r2SCAN+SOC run on Au1 P4 Sn5 (I4/mmm, #139) (remark: doubtful: it includes the strain energy of another functional's geometry) finished: E_form = -0.01 eV per atom
HSE06 hybrid DFT run on Ga2 Rh2 Sr1 (Fddd, #70) (remark: doubtful: it includes the strain energy of another functional's geometry) finished: E_form = -0.86 eV per atom